Simulation summary

formula & space group & theory & correlation part of the cohesive energy [eV per atom] \\
\hline
rhombohedral BaPoO₃ & R3c, No. 161 & derived from AFQMC on cohesion (with the RPA's size correction) & 2.44 \\
tetragonal AgCu₂AsS₄ & I4̄2m, No. 121 & derived from AFQMC on cohesion (with the RPA's size correction) & 2.01 \\
ilmenite AgSbO₃ & R3̄, No. 148 & derived from AFQMC on cohesion (with the RPA's size correction) & 2.17 \\
triclinic Au₃AlO₄ & P1̄, No. 2 & derived from AFQMC on cohesion (with the RPA's size correction) & 2.33 \\
rhombohedral MgMo₂O₇ & R3̄, No. 148 & derived from AFQMC on cohesion (with the RPA's size correction) & 2.96 \\
PbGe2O6 & P-31m & derived from AFQMC on cohesion (with the RPA's size correction) & 2.29 \\
GaBAs2 & I-42d & derived from AFQMC on cohesion (with the RPA's size correction) & 1.80 \\
trigonal MoAgAsS & P3m1, No. 156 & derived from AFQMC on cohesion (with the RPA's size correction) & 3.52 \\
trigonal PbSnMoO₆ & P3, No. 143 & derived from AFQMC on cohesion (with the RPA's size correction) & 2.83 \\
tetragonal Cu₂CdSiS₄ & I4̄2m, No. 121 & derived from AFQMC on cohesion (with the RPA's size correction) & 1.73 \\
tetragonal AgAlO₂ & I4̄2d, No. 122 & derived from AFQMC on cohesion (with the RPA's size correction) & 1.76 \\
rhombohedral LiMoAsS & R3m, No. 160 & derived from AFQMC on cohesion (with the RPA's size correction) & 3.29 \\